GaIn<sub>5</sub>Rh<sub>4</sub>Ru<sub>2</sub> in I4mm by PBEsol -> longitudinal speed of sound in a polycrystal 5.072 km/s, transverse speed of sound in a polycrystal 2.617 km/s, elastic Debye temperature 348.2 K
Ir<sub>2</sub>LiY<sub>2</sub> in Immm by PBEsol -> longitudinal speed of sound in a polycrystal 3.893 km/s, transverse speed of sound in a polycrystal 1.964 km/s, elastic Debye temperature 244.4 K
B<sub>6</sub>Ni<sub>5</sub>Pt in Cm by PBEsol -> longitudinal speed of sound in a polycrystal 6.109 km/s, transverse speed of sound in a polycrystal 3.047 km/s, elastic Debye temperature 488.1 K
Gd<sub>3</sub>OSc in Pm-3m by SevenNet-0 (machine-learned potential) (remark: not the ground state) -> longitudinal speed of sound in a polycrystal 3.524 km/s, transverse speed of sound in a polycrystal 1.797 km/s, elastic Debye temperature 208.2 K
LaSe<sub>6</sub>Y<sub>3</sub> in Fdd2 by PBEsol -> longitudinal speed of sound in a polycrystal 3.786 km/s, transverse speed of sound in a polycrystal 2.172 km/s, elastic Debye temperature 233.4 K
HfCo3B in Pm-3m by MACE-MPA-0 (machine-learned potential) -> longitudinal speed of sound in a polycrystal 5.708 km/s, transverse speed of sound in a polycrystal 3.096 km/s, elastic Debye temperature 455.9 K
V5Ir in Cmmm by PBEsol -> longitudinal speed of sound in a polycrystal 6.143 km/s, transverse speed of sound in a polycrystal 3.090 km/s, elastic Debye temperature 438.8 K
Ta2NbOs3Rh6 in C2/m by PBEsol -> longitudinal speed of sound in a polycrystal 5.870 km/s, transverse speed of sound in a polycrystal 3.317 km/s, elastic Debye temperature 451.7 K
P<sub>3</sub>SbSi<sub>4</sub>Ta<sub>2</sub>V<sub>2</sub> in I4mm by PBEsol -> longitudinal speed of sound in a polycrystal 6.492 km/s, transverse speed of sound in a polycrystal 3.797 km/s, elastic Debye temperature 511.4 K
MoZr<sub>4</sub> in C2/m by PBEsol -> longitudinal speed of sound in a polycrystal 4.440 km/s, transverse speed of sound in a polycrystal 1.951 km/s, elastic Debye temperature 239.6 K
AgAsCsK in Ama2 by PBEsol -> longitudinal speed of sound in a polycrystal 2.575 km/s, transverse speed of sound in a polycrystal 1.297 km/s, elastic Debye temperature 135.8 K
GaAlSb2 in P21/m by r2SCAN -> longitudinal speed of sound in a polycrystal 4.412 km/s, transverse speed of sound in a polycrystal 2.534 km/s, elastic Debye temperature 270.9 K
AgCd<sub>2</sub>Zn in Pm by r2SCAN -> longitudinal speed of sound in a polycrystal 3.233 km/s, transverse speed of sound in a polycrystal 1.239 km/s, elastic Debye temperature 158.4 K
K<sub>3</sub>Lu<sub>2</sub>Te<sub>6</sub>Y in C2/m by PBEsol -> longitudinal speed of sound in a polycrystal 3.210 km/s, transverse speed of sound in a polycrystal 1.870 km/s, elastic Debye temperature 191.6 K
BiCsK<sub>2</sub> in Fm-3m by PET-OMAD-S (machine-learned potential) -> longitudinal speed of sound in a polycrystal 2.294 km/s, transverse speed of sound in a polycrystal 1.355 km/s, elastic Debye temperature 129.6 K
ScHfZr3 in Cm by PBEsol -> longitudinal speed of sound in a polycrystal 4.301 km/s, transverse speed of sound in a polycrystal 2.211 km/s, elastic Debye temperature 262.5 K
F<sub>3</sub>H<sub>5</sub>Sr<sub>4</sub> in P-43m by LDA -> longitudinal speed of sound in a polycrystal 5.157 km/s, transverse speed of sound in a polycrystal 2.938 km/s, elastic Debye temperature 391.1 K
RhSi2 in Fm-3m by PET-OMat-S (machine-learned potential) -> longitudinal speed of sound in a polycrystal 5.539 km/s, transverse speed of sound in a polycrystal 1.565 km/s, elastic Debye temperature 214.1 K
A15 Mo<sub>3</sub>Pt in Pm-3n by PBEsol -> longitudinal speed of sound in a polycrystal 5.627 km/s, transverse speed of sound in a polycrystal 2.669 km/s, elastic Debye temperature 360.6 K
Ca<sub>2</sub>Ga<sub>3</sub>Ge in Cm by PBEsol -> longitudinal speed of sound in a polycrystal 4.459 km/s, transverse speed of sound in a polycrystal 2.535 km/s, elastic Debye temperature 305.7 K
HfIr<sub>4</sub>Ti<sub>3</sub>Y<sub>2</sub> in C222 by PBEsol -> longitudinal speed of sound in a polycrystal 4.320 km/s, transverse speed of sound in a polycrystal 1.821 km/s, elastic Debye temperature 228.2 K
As<sub>2</sub>BiSc<sub>4</sub>Te in Cmmm by PBEsol -> longitudinal speed of sound in a polycrystal 4.814 km/s, transverse speed of sound in a polycrystal 2.780 km/s, elastic Debye temperature 325.0 K
S<sub>3</sub>SeSi<sub>2</sub> in C2 by PBEsol -> longitudinal speed of sound in a polycrystal 4.214 km/s, transverse speed of sound in a polycrystal 2.540 km/s, elastic Debye temperature 295.6 K
TaNb3W2Zn2 in I4mm by HSE06 -> longitudinal speed of sound in a polycrystal 5.094 km/s, transverse speed of sound in a polycrystal 2.752 km/s, elastic Debye temperature 359.5 K
Ac2AlInTe4 in Pm by PBEsol -> longitudinal speed of sound in a polycrystal 3.408 km/s, transverse speed of sound in a polycrystal 1.944 km/s, elastic Debye temperature 203.9 K
Cr<sub>2</sub>Ni<sub>5</sub>Pt in I4/mmm by PBEsol -> longitudinal speed of sound in a polycrystal 6.007 km/s, transverse speed of sound in a polycrystal 3.324 km/s, elastic Debye temperature 489.9 K
CuMgYZn in F-43m by PET-MAD-S 1.6 (machine-learned potential) -> longitudinal speed of sound in a polycrystal 4.348 km/s, transverse speed of sound in a polycrystal 2.299 km/s, elastic Debye temperature 287.1 K
Ga<sub>5</sub>P<sub>4</sub>Sb in Imm2 by PBEsol -> longitudinal speed of sound in a polycrystal 5.520 km/s, transverse speed of sound in a polycrystal 3.223 km/s, elastic Debye temperature 382.5 K
FeRuCuAl3 in I4/mmm by PBEsol -> longitudinal speed of sound in a polycrystal 6.761 km/s, transverse speed of sound in a polycrystal 3.815 km/s, elastic Debye temperature 543.7 K
Ba2IrPdO6 in Fm-3m by PET-OMat-S (machine-learned potential) (remark: not the ground state) -> longitudinal speed of sound in a polycrystal 4.345 km/s, transverse speed of sound in a polycrystal 1.667 km/s, elastic Debye temperature 232.6 K
Ca<sub>2</sub>CoLa<sub>4</sub>Ni<sub>3</sub> in Cm by PBEsol -> longitudinal speed of sound in a polycrystal 3.248 km/s, transverse speed of sound in a polycrystal 1.571 km/s, elastic Debye temperature 179.4 K
Cd<sub>3</sub>STe<sub>3</sub>Zn in Cm by HSE06 -> longitudinal speed of sound in a polycrystal 3.557 km/s, transverse speed of sound in a polycrystal 1.798 km/s, elastic Debye temperature 191.2 K